Calculated properties

r²SCAN predicts that Ti$_5$TlSe$_8$ [C2/m] has an occupied Se 4p band centre relative to E$_F$ of -3.76 eV.
r²SCAN predicts that Ca2Rh4InAs3 [P-4m2] has an occupied As 4s band centre relative to E$_F$ of -12.03 eV, an arsenic 4p occupation number per atom of 3.7 and an occupied As 4p band centre relative to E$_F$ of -4.35 eV.
r²SCAN gives NiGe$_2$P$_3$ [Imm2] an occupied P 3p band centre relative to E$_F$ of -4.25 eV.
r2SCAN+rVV10 gives SnNp$_3$Cs$_3$S$_8$ [R$\bar{3}$m] an occupied Sn 5s band centre relative to E$_F$ of -6.42 eV, a tin 5p occupation number per atom of 1.8, a sulfur 3p occupation number per atom of 4.7 and an occupied S 3p band centre relative to E$_F$ of -3.05 eV.
r2SCAN+rVV10 predicts that MnLa$_2$Sb$_4$ [P$\bar{4}$m2] has an occupied Sb 5s band centre relative to E$_F$ of -9.12 eV, an antimony 5p occupation number per atom of 3.6 and an occupied Sb 5p band centre relative to E$_F$ of -2.36 eV.
r2SCAN+rVV10 predicts that Sn$_2$SbSe [P4mm] has an occupied Sb 5p band centre relative to E$_F$ of -3.08 eV, a selenium 4p occupation number per atom of 4.5 and an occupied Se 4p band centre relative to E$_F$ of -3.60 eV.
r²SCAN predicts that InPt$_2$Se$_3$ [P$\bar{3}$m1] has an occupied Se 4p band centre relative to E$_F$ of -4.44 eV.
r2SCAN+rVV10 gives Ba2AgHfSe5 [Cmc21] an occupied Se 4p band centre relative to E$_F$ of -2.15 eV.